| Compound | Case | Theory | Remark | Result |
|---|---|---|---|---|
| dissociation of adsorbed Si2H6 into 2 adsorbed SiH3 on the Si-terminated Mo3Si(110) surface precovered with 8.9 Si per nm² | in-plane cell area 1.35 nm² | harmonic transition-state theory on r2SCAN+rVV10//rev-vdW-DF2 | the same calculation in rev-vdW-DF2 missed its lab check on clean surfaces' barriers | log10(kf/s⁻¹) at 200 °C 4.6; log10(kf/s⁻¹) at 300 °C 5.8; log10(kf/s⁻¹) at 400 °C 6.6; log10 of the reverse rate constant in s⁻¹ at 300 °C, per site at unit coverages -6.1; log10 of the reactive sticking coefficient at 300 °C -5.7 |
| Al3Ta(110) surface reaction TaI2* → TaI* + I* (Al-terminated slab, 17.2 at./nm² of preadsorbed Al) | in-plane cell area 1.4 nm² | harmonic transition-state theory on optB88-vdW//rev-vdW-DF2 | the same calculation in rev-vdW-DF2 missed its lab check on clean surfaces' barriers; the surface itself rearranges; an adsorbed state may be short-lived | log10(kf/s⁻¹) at 200 °C 8.4; log10(kf/s⁻¹) at 300 °C 9.1; log10(kf/s⁻¹) at 400 °C 9.6 |
| the reaction BH3* → BH2* + H* on Rh(111) precovered with 1.9 acac per nm² | 1.57 nm² cell, acac: acetylacetonate | harmonic transition-state theory on RPBE//rev-vdW-DF2 | - | log10(kf/s⁻¹) at 200 °C 12.2; log10(kf/s⁻¹) at 300 °C 12.4; log10(kf/s⁻¹) at 400 °C 12.6; log10 of the reverse rate constant in s⁻¹ at 300 °C, per site at unit coverages 10.8 |
| the reaction MoO2Br2* → MoOBr2* + O* on Mo(321) precovered with 16.2 B per nm² | 1.11 nm² cell | harmonic transition-state theory on optB88-vdW//rev-vdW-DF2 | the same calculation in rev-vdW-DF2 missed its lab check on clean surfaces' barriers; it may split as it lands; the barrier may be too high, as the path starts above the reactants' lowest state; the surface itself rearranges; the layer rearranges into a higher form than its reference, and a lower one may exist; the search may have missed a lower arrangement of the layer; a lower path, on which other bonds change too, may exist; may be too fast, as any rise to the separated fragments isn't counted; further bonds break past the saddle | log10(kf/s⁻¹) at 200 °C 3.2; log10(kf/s⁻¹) at 300 °C 5.0; log10(kf/s⁻¹) at 400 °C 6.3 |
| SiH4* → SiH3* + H* on Si-terminated RhSi(011) (MnP type, b < a < c) with 8.8 Cl nm⁻² preadsorbed | in-plane cell area 1.58 nm² | harmonic transition-state theory on optB88-vdW//rev-vdW-DF2 | the same calculation in rev-vdW-DF2 missed its lab check on clean surfaces' barriers; the saddle is mainly another motion than the bond's breaking | log10(kf/s⁻¹) at 200 °C 6.2; log10(kf/s⁻¹) at 300 °C 7.0; log10(kf/s⁻¹) at 400 °C 7.5; log10 of the reverse rate constant in s⁻¹ at 300 °C, per site at unit coverages 2.7 |
| reaction IrO(MeCp)* → Ir(MeCp)* + O* on Ir(211) | - | harmonic transition-state theory on r2SCAN+rVV10//rev-vdW-DF2 | the same calculation in rev-vdW-DF2 missed its lab check on barriers; an adsorbate's ring lies on the surface, and has nearly left its metal | log10(kf/s⁻¹) at 200 °C 8.6; log10(kf/s⁻¹) at 300 °C 9.3; log10(kf/s⁻¹) at 400 °C 9.9 |
| SiH4* → SiH3* + H* on Ni/Si-terminated NiSi(111) with 1.3 iPr-amd per nm² | 1.54 nm² cell, iPr-amd: N,N'-diisopropylacetamidinate | harmonic transition-state theory on r2SCAN+rVV10//rev-vdW-DF2 | the same calculation in rev-vdW-DF2 missed its lab check on clean surfaces' barriers; an adsorbed state may be short-lived; no saddle was found on the path | log10(kf/s⁻¹) at 200 °C 13.0; log10(kf/s⁻¹) at 300 °C 13.1; log10(kf/s⁻¹) at 400 °C 12.8 |
| CH3CHC* → CH2CHC* + H* on Pt(111) | - | harmonic transition-state theory on r2SCAN+rVV10//rev-vdW-DF2 | the same calculation in rev-vdW-DF2 missed its lab check on barriers | log10(kf/s⁻¹) at 200 °C 3.4; log10(kf/s⁻¹) at 300 °C 5.1; log10(kf/s⁻¹) at 400 °C 6.3; log10 of the reverse rate constant in s⁻¹ at 300 °C, per site at unit coverages 4.7 |